- a Si dangling bond (backed by two C and one N) near the interface of nitrided SiO2 on 4H-SiC(11-20), 0.6 Å into the 4H-SiC from interface 1, total charge 0, reaction: Si-F + H2O → Si-OH + HF: r2SCAN+rVV10 (remark: one path at one site in one model; an end point may not be fully relaxed; the reactants have a lower arrangement; not checked against measurements) reactant-state energy measured from the neutral passivated site and a gas-phase H2O molecule at infinite separation 0.12 eV